DFT results

| crystal | space group | method | result |
|---|---|---|---|
| YbEu<sub>2</sub>CaAs<sub>2</sub>O | Immm, no. 71 | r2SCAN meta-GGA | sizes of spin moments (with spin-orbit coupling, Eu) 6.77 μB; sizes of spin moments (with spin-orbit coupling, Yb) 0.15 μB; net spin moment (with spin-orbit coupling) 13.99 μB per formula unit |
| BaLa2S4 | Pnma | r2SCAN+rVV10 shifted to the HSE06 gap | refractive index at long wavelengths 2.37; electronic permittivity 5.63; refractive index at 589 nm 2.51; birefringence at long wavelengths 0.015; birefringence at 589 nm 0.013; onset of direct absorption at 1 per μm 3.26 eV |